crystal, symmetry, theory, remark, magnetic moment [μB per atom]
B6Ti2V, #191, DFT-r2SCAN, -, 0.0
Sr2MnAlO5, Pmc21, DFT-r2SCAN, -, 0.0
EuP4SrTh2, #119, DFT-r2SCAN, the magnetic order is undecided, 0.0
Se4TeTl2, #31, r2SCAN+rVV10, -, 0.0
Ca2ClO3V, #129, DFT-r2SCAN, -, 0.0
BiLiRh, #216, DFT-r2SCAN, -, 0.0
NaO8VW2, #13, r2SCAN+U, -, 0.0
Mo2S5W, #8, r2SCAN+rVV10, -, 0.0